bulk tetragonal (P42/nmc) HfO2 by PBEsol on r²SCAN+rVV10 geometries (remark: not checked against measurements) → ΔE vs. bulk monoclinic (P21/c) 134.8 meV per cation
bulk polar orthorhombic (Pca21) ZrO2 by one-shot HSE06 on r²SCAN+rVV10 orbitals and geometries (remark: not checked against measurements) → ΔE vs. bulk monoclinic (P21/c) 62.4 meV per cation